When the (10-12) surface of NiAs-type ScTe (space group P63/mmc) is calculated with r²SCAN+rVV10, the work function is 3.22 eV.

We ran DFT-r2SCAN on CdGaON(010) (space group Pca2_1, orthorhombic) and found that its valence band maximum below the vacuum level is 5.02 eV.

When MgAg2(110) (space group Cmcm, orthorhombic) is calculated with DFT-r2SCAN, the E_surf is 1.01 J/m2.

When β-boron oxide (space group Cmc2_1, orthorhombic) (temperature: 300, grain: 1) is calculated with Boltzmann equation in the hybrid HSE06, the average lattice thermal conductivity at room temperature from the Boltzmann transport equation (HSE06) is 122.36 W m-1 K-1, the lattice thermal conductivity along the least conductive direction at room temperature (BTE, HSE06) is 111.52 W m-1 K-1, the highest-to-lowest directional ratio of lattice thermal conductivity κl at room temperature obtained by solving the BTE with HSE06 is 1.15, the mean relative phonon linewidth at room temperature (BTE, HSE06) is 0.32 %, the relative weight of the Wigner coherence term in κ_lat at room temperature (BTE with the HSE06 hybrid functional) is 0.30 % and the mean LTC in 1 nm grains at room temperature from Boltzmann transport calculations with the HSE06 hybrid functional is 2.78 W m-1 K-1. In the lab, B2O3 (amorphous) shows a thermal conductivity of 0.52 W/(m K) (298 K, hot-wire).

When ErMn2B6 (space group Immm, orthorhombic) is calculated with DFT-r2SCAN, the volume is 9.0 A^3/atom.

When LaPt2Si2 (space group P4/nmm, tetragonal) is calculated with DFT-r2SCAN, the formation energy from the elements is -1.19 eV per atom.

When Zr3GeO8 (space group I-42m) is calculated with r²SCAN, without spin-orbit coupling, at 300 K, the conduction-band density of states effective mass is 2.82 m_e and the valence-band DOS effective mass is 4.11 m_e.

We ran DFT-HSE06 on Ag3Hg2In3Te8 (space group P-4, tetragonal) and found that its calculated band gap is 0.65 eV.

We ran DFT-r2SCAN on Ag4(SO4)Te(111) (space group P2_13, cubic) (remark: may be polar) and found that its E_surf is 0.50 J/m2.

We ran r²SCAN+U on BaMg2Sb2 (space group P-3m1, trigonal) and found that its crystallographic density Dx is 4.38 g cm⁻³ and its energy above the convex hull of competing phases is -112 meV atom⁻¹. Experimentally, it has a density of 4.47 g/cm³ (Al2CaSi2 type, X-ray density).

We ran DFT-r2SCAN on FeAl6(221) (space group Cmcm, orthorhombic) (NSP calculation) and found that its E_surf is 1.30 J/m2.

We ran DFT-r2SCAN on ErWC2 (space group Pnma, orthorhombic) and found that its formation energy from the elements is -0.44 eV per atom.

We ran HSE06, on the structure from r²SCAN on CsTa(PO4)2 (space group C2/m, monoclinic) and found that its HSE06 electronic dielectric constant is 2.67.

We ran rev-vdW-DF2 on CsAuTe (space group Pmma, orthorhombic) and found that its crystallographic density Dx is 6.43 g cm⁻³ and its energy above the convex hull of competing phases is -59 meV atom⁻¹.

We ran DFT-r2SCAN on CaMn4Al8 (space group I4/mmm, tetragonal) and found that its volume is 15.9 A^3/atom.

We ran DFT-r2SCAN on ZnIn2SiN4 (space group I-42m) and found that its volume is 12.7 A^3/atom.